First-principles data

Q: What does r²SCAN+rVV10 give for rhombohedral Sc2Te3 (space group R-3c)?
A: The hole effective mass mh* in the (001) plane is 0.35 m_e and the hole effective mass along the c axis is 0.12 m_e.

Q: What does r²SCAN+rVV10 give for monoclinic Y3Se2S2 (space group C2/m)?
A: The atomic volume is 25.2 Å3/atom.

Task: estimate the DFT-r2SCAN result for tetragonal AlZn4Ca2Ge3 (space group P-4m2).
Answer: G-modulus 35.6 GPa, E-modulus 91.3 GPa, ν 0.28, ρ 5.16 g/cm3, B 69.2 GPa and universal elastic anisotropy index 0.26

Q: What does r²SCAN+U give for monoclinic Co2As2O7 (space group Cm)?
A: The hull distance is 19 meV atom⁻¹ and the ρ is 4.82 g/cm3.

Q: What does r²SCAN with spin–orbit coupling give for orthorhombic SbTeO3Cl (space group Pnma)?
A: The valence-band spin-splitting energy is 0.00 meV, the coefficient α of the SOC-induced valence-band spin splitting is 0.00 eV Å, the spin splitting of the conduction band is 0.00 meV and the coefficient α of the linear-in-k spin splitting in the conduction band is 0.00 eV Å.

Task: estimate the DFT-r2SCAN result for orthorhombic AlGa2Mg (space group Pnma).
Answer: compression modulus 65 GPa

Task: estimate the DFT-r2SCAN result for MgNiAl5 (space group P4/mmm).
Answer: calculated band gap 0.00 eV

Task: estimate the DFT-r2SCAN result for GdPtSn (space group P-62m).
Answer: 5s orbital population per Sn atom (occupied states) 1.3, mean energy of the filled tin 5s states measured from the Fermi level -8.04 eV, 5p orbital population per Sn atom (occupied states) 2.8 and mean energy of the filled tin 5p states measured from the Fermi level -3.25 eV

Task: estimate the DFT-r2SCAN result for orthorhombic Ga6InCa (space group Pmm2).
Answer: maximum ρλ over the transport axes 26.5 ×10⁻¹⁶ Ω m²

Q: What does DFT-r2SCAN give for tetragonal Pt2Rh9Fe (space group P4/mmm)?
A: The elastic stiffness C11 is 396 GPa, the elastic stiffness C12 is 209 GPa, the elastic stiffness C13 is 199 GPa, the elastic stiffness C33 is 392 GPa, the elastic stiffness C44 is 164 GPa and the elastic stiffness C66 is 173 GPa.

Task: estimate the DFT-HSE06 result for monoclinic CuNa2F6 (space group P21/c).
Answer: calculated band gap 2.22 eV

Q: What does DFT-r2SCAN give for tetragonal SnPdRhSrSb (space group P4/nmm)?
A: The EFG Vzz (Sb) is 0.62 ×10²¹ V/m², the EFG asymmetry parameter η at the Sb site is 0.00, the absolute value of the nuclear quadrupole coupling constant of antimony is 8.17 MHz and the highest zero-field quadrupole resonance frequency of the Sb nuclei is 2.45 MHz.

Q: What does DFT-r2SCAN give for cubic Rh2MgSb (space group Fm-3m)?
A: The imaginary part of the interband dielectric function at 0.5 eV is 29, the imaginary part of the interband dielectric function at 0.75 eV is 23, the imaginary part of the interband dielectric function at 1 eV is 17, the imaginary part of the interband dielectric function at 1.25 eV is 13, the imaginary part of the interband dielectric function at 1.5 eV is 13 and the imaginary part of the interband dielectric function at 2 eV is 12.

Q: What does DFT-HSE06 give for orthorhombic Rb3Cl2F (space group Immm)?
A: The calculated band gap is 6.31 eV.

Q: What does r²SCAN+rVV10 give for Na3PuCl8 (space group P2)?
A: The dNN(Pu–Cl) is 2.60 Å, the Cl–Cl nearest-neighbor distance is 2.67 Å and the dNN(Na–Cl) is 2.70 Å.

Q: What does DFT-r2SCAN give for tetragonal ZrCu2Bi2O4S2 (space group I4/mmm)?
A: The elastic stiffness C11 is 223 GPa, the elastic stiffness C12 is 117 GPa, the elastic stiffness C13 is 71.4 GPa, the elastic stiffness C33 is 161 GPa, the elastic stiffness C44 is 38.1 GPa and the elastic stiffness C66 is 92.6 GPa.